| Formula | Case | Theory | Attractive force drawing GeF back to the surface after 15.78 fs [eV/Å] | Attractive force drawing GeF back to the surface after 33.19 fs [eV/Å] | Attractive force drawing GeF back to the surface after 52.72 fs [eV/Å] | Attractive force drawing GeF back to the surface after 75.6 fs [eV/Å] | Attractive force drawing GeF back to the surface after 105.02 fs [eV/Å] | Attractive force drawing GeF back to the surface after 134.44 fs [eV/Å] |
|---|---|---|---|---|---|---|---|---|
| F-modified Ge(100) (1.6 F atoms/nm² added to the clean p(2×2) buckled-dimer surface) | recoil ejection of GeF from the surface, GeF with 3 Ge-Ge bonds to the surface given 5.713 eV of translational energy straight out along the normal, its Ge starting 1.68 Å under the highest atom, single run in a 1.28 nm² cell at 0 K | r2SCAN molecular dynamics | 2.62 | 3.16 | 1.34 | 1.06 | 0.97 | 0.84 |